Simulation summary

According to HSE06, interstitial argon (Ar_i) in Al5O12Y3 garnet (remark: the guest may have taken a host atom's site; this charge state isn't settled) has a distance from the Ar atom to its nearest neighbour, Al (charge +3) of 2.53 Å and a distance from the Ar atom to its nearest neighbour, Al (charge +2) of 2.50 Å.
At the DD-RSH-CAM level, interstitial argon (Ar_i) in ordered Ga0.875Al0.125As (space group F-43m) (alloy with ordered site occupancies) shows a distance from the Ar atom to its nearest neighbour, Al (charge 0) of 2.54 Å.